The reaction Ru(acac)3 → Ru(acac)2* + acac* (Ru(acac)3 = tris(acetylacetonato)ruthenium) on a-HfO2 (6.7 OH/nm²) (simulation cell cross-section 2.39 nm²) was studied in rev-vdW-DF2//r²SCAN+rVV10 (remark: r2SCAN+rVV10 missed its lab check on barriers; a higher saddle may lie on the way; a lower path may exist; one patch of a glass that a learned potential made; the saddle covers only part of the step), where its activation barrier (from the adsorbed state) equals 1.89 eV and its transition-state energy (relative to the separated reactants) equals 0.70 eV.